Crystal, Space group, Method, Result
Bi2Ba6NS, "Fm-3m, #225", r2SCAN+rVV10, "ħω_p (intraband, unscreened) 2.36 eV; lowest bulk plasmon energy 1.06 eV; optical transparency window width ΔE above the plasmon 0.60 eV; solar absorptance αs (opaque) 67 %; visible light transmission (VLT) through a 10 nm film 45 %; average interband ε₂ between 800 and 2500 nm 3.6"
C2H5BrN6PbS, P21/c, r2SCAN+rVV10, "m*_DOS,h 8.5 mₑ; 300 K effective density of valence-band states NV 6.2e+20 cm^-3; energy offset between the first and second valence bands 0.00 eV"
PtPd4Y, "C2/m, #12", r2SCAN, Re εr at 633 nm wavelength -4.0; imaginary dielectric function ε2(633 nm) 23
Bi2SbAs, "R3m, #160", r2SCAN+rVV10, imaginary dielectric function ε2 (interband only) at 0.5 eV 3.0; imaginary dielectric function ε2 (interband only) at 0.75 eV 19; imaginary dielectric function ε2 (interband only) at 1 eV 18; imaginary dielectric function ε2 (interband only) at 1.25 eV 18; imaginary dielectric function ε2 (interband only) at 1.5 eV 18; imaginary dielectric function ε2 (interband only) at 2 eV 28